Formula; Space group; Method; Remark; Result
Co3F10; P1, #1; r2SCAN+U; the magnetic order is undecided; "site magnetic moment (max.) 3.27 μB; saturation magnetization 0.07 T; magnitude of the spin polarization at the Fermi level 100 %; energy advantage of parallel spin alignment over the best alternative arrangement -43 meV per magnetic atom"
CoFeSc2GaO7; P6_3mc, #186; r2SCAN+U; -; "site magnetic moment (max.) 3.80 μB; saturation magnetization 0.00 T; energy advantage of parallel spin alignment over the best alternative arrangement -128 meV per magnetic atom"
FeZrO4; I41/a; r2SCAN+U; -; "site magnetic moment (max.) 3.29 μB; saturation magnetization 0.00 T; energy advantage of parallel spin alignment over the best alternative arrangement -11 meV per magnetic atom"
Ti7CrGa8; I4/mmm; r2SCAN meta-GGA; -; "site magnetic moment (max.) 3.16 μB; saturation magnetization 0.00 T; magnitude of the spin polarization at the Fermi level 0.00 %; energy advantage of parallel spin alignment over the best alternative arrangement -17 meV per magnetic atom"
Mn2Co4GeP; I41/amd; r2SCAN meta-GGA; -; "site magnetic moment (max.) 3.26 μB; saturation magnetization 1.44 T; magnitude of the spin polarization at the Fermi level 100 %; energy advantage of parallel spin alignment over the best alternative arrangement 205 meV per magnetic atom"
YCrSbO6; Cc, #9; r2SCAN+U; -; "site magnetic moment (max.) 1.70 μB; saturation magnetization 0.21 T; energy advantage of parallel spin alignment over the best alternative arrangement 1 meV per magnetic atom"
LiSc2Cr3O6(CO3)2; R-3, #148; r2SCAN meta-GGA; the magnetic order is undecided; "site magnetic moment (max.) 2.34 μB; saturation magnetization 0.17 T; energy advantage of parallel spin alignment over the best alternative arrangement -93.2 meV per magnetic atom"
CoSnF4; P2_1/c, #14; r2SCAN+U+rVV10; -; "site magnetic moment (max.) 2.63 μB; saturation magnetization 0.00 T; energy advantage of parallel spin alignment over the best alternative arrangement -10.2 meV per magnetic atom"
MnFe6Si; Cmmm, #65; r2SCAN meta-GGA; -; "site magnetic moment (max.) 3.74 μB; saturation magnetization 1.24 T; magnitude of the spin polarization at the Fermi level 40 %; energy advantage of parallel spin alignment over the best alternative arrangement -19 meV per magnetic atom"
cobalt monoboride; Cmcm, #63; r2SCAN meta-GGA; the magnetic order is undecided; "site magnetic moment (max.) 0.24 μB; saturation magnetization 0.00 T; magnitude of the spin polarization at the Fermi level 0.00 %; energy advantage of parallel spin alignment over the best alternative arrangement 0.0 meV per magnetic atom"
MgNi3Mn2O8; Imm2, #44; r2SCAN+U; -; "site magnetic moment (max.) 2.64 μB; saturation magnetization 0.00 T; energy advantage of parallel spin alignment over the best alternative arrangement -43.9 meV per magnetic atom"
CuZn2FeO4; P-3m1, #164; r2SCAN meta-GGA; -; "site magnetic moment (max.) 3.94 μB; saturation magnetization 0.00 T; energy advantage of parallel spin alignment over the best alternative arrangement -39 meV per magnetic atom"
PtO(NO3)2; Cmme, #67; r2SCAN+rVV10; the magnetic order is undecided; "site magnetic moment (max.) 0.19 μB; saturation magnetization 0.00 T; magnitude of the spin polarization at the Fermi level 0.00 %; energy advantage of parallel spin alignment over the best alternative arrangement 0.0 meV per magnetic atom"
Fe2AlSb; R-3m, #166; r2SCAN+rVV10; the magnetic order is undecided; "site magnetic moment (max.) 2.62 μB; saturation magnetization 0.83 T; magnitude of the spin polarization at the Fermi level 19 %; energy advantage of parallel spin alignment over the best alternative arrangement 0.0 meV per magnetic atom"
Bi2Cr4V3Te6; P-3m1, #164; r2SCAN+rVV10; the magnetic order is undecided; "site magnetic moment (max.) 3.47 μB; saturation magnetization 0.15 T; magnitude of the spin polarization at the Fermi level 49 %; energy advantage of parallel spin alignment over the best alternative arrangement -2 meV per magnetic atom"
NaTiHg; P2_1/m, #11; r2SCAN meta-GGA; -; "site magnetic moment (max.) 0.72 μB; saturation magnetization 0.00 T; magnitude of the spin polarization at the Fermi level 0.00 %"